{"formula": "CaCoC", "sg": "P4/nmm", "xc": "DFT (r2SCAN)", "density of states within about 0.4 eV of the Fermi energy [states/eV per atom]": 0.392}
{"formula": "fluorite CaF2", "case": "Hf atom occupying a Ca lattice site, 1/8 substitution", "xc": "PBE0", "calculated width of the largest electronic gap close to E_F [eV]": 8.034, "calculated energy separation between the highest filled and lowest empty states [eV]": 1.652, "total spin moment per cell [μB]": 2, "maximum site-projected spin moment [μB]": 1.023, "experimental value": "undoped CaF2 (Fm-3m): band gap = 11.6 eV (band edge from absorption shoulder above the 11.2 eV exciton peak, VUV optical spectroscopy)"}
{"formula": "Sr2SnI6", "sg": "R-3m", "case": "neutral H interstitial, 36-atom cell, from the pure elements", "xc": "r²SCAN+D3(BJ)", "E_f [eV]": 2.00}
{"formula": "Zr3TiW2Si4", "sg": "Amm2, orthorhombic", "xc": "r²SCAN+rVV10", "remark": "doubtful: it includes the strain energy of another functional's geometry", "E_f [eV atom⁻¹]": -0.75}
{"formula": "InS", "sg": "R-3m", "case": "sheet, 3 layers", "xc": "rVV10", "conduction band minimum below the vacuum level [eV]": 5.29}
{"formula": "ZnTe", "case": "C atom occupying a Zn lattice site, 1/16 substitution", "xc": "DFT (r2SCAN)", "energy of substitution [eV]": 5.79}
{"formula": "MgYAu4Zn2", "case": "(11-20) film, about 9 Å thick, with Ag for the outermost Au", "xc": "hybrid DFT (HSE06)", "density of states within about 0.2 eV of the Fermi energy [states/eV per atom]": 0.404}
{"formula": "MgBeSe2", "sg": "I-42d, tetragonal", "xc": "mBJ", "calculated width of the largest electronic gap close to E_F [eV]": 3.864, "calculated energy separation between the highest filled and lowest empty states [eV]": 3.864}
{"formula": "NbMo6", "sg": "R-3", "case": "(10-10) surface, 6.8 Å film", "xc": "hybrid DFT (HSE06)", "density of states within about 0.2 eV of the Fermi energy [states/eV per atom]": 0.782}
{"formula": "Sn2S3Se", "sg": "P3m1, trigonal", "case": "neutral Se vacancy, 24-site supercell", "xc": "PBEsol+D3", "calculated energy separation between the highest filled and lowest empty states [eV]": 0.134}
{"formula": "Ca2CoWO6", "sg": "P21/c, monoclinic", "case": "neutral W vacancy, 40-site supercell", "xc": "DFT (r2SCAN)", "mean outward relaxation of the nearest neighbours around the defect [Å]": 0.324, "max. displacement of host atoms [Å]": 0.386}
{"formula": "Sn2Si5CGe6", "sg": "P1, triclinic", "case": "neutral Si vacancy (site 5 of 5), pure-element reservoirs, 28-atom supercell", "xc": "DFT (PBEsol)", "E_f [eV]": 0.81}
{"formula": "Cd7HgSe7Te", "sg": "Cm, monoclinic", "xc": "mBEEF", "calculated width of the largest electronic gap close to E_F [eV]": 0.670, "calculated energy separation between the highest filled and lowest empty states [eV]": 0.670}
{"formula": "Pd3Se (110)", "sg": "I-4, tetragonal", "case": "14.3 Å thick layer", "xc": "DFT-LDA", "remark": "doubtful: it includes the strain energy of another functional's geometry", "surface formation energy [J/m^2]": 1.59}
{"formula": "TiMo5IrAg", "sg": "Pmm2, orthorhombic", "case": "Pb atom occupying an Ag lattice site, 1/4 substitution", "xc": "DFT (PBEsol)", "density of states within about 0.4 eV of the Fermi energy [states/eV per atom]": 0.992}
{"formula": "CoNi3 (11-20)", "sg": "R-3m, rhombohedral", "case": "7.3 Å thick layer", "xc": "hybrid DFT (HSE06)", "remark": "doubtful: it includes the strain energy of another functional's geometry", "surface formation energy [J/m^2]": 1.68}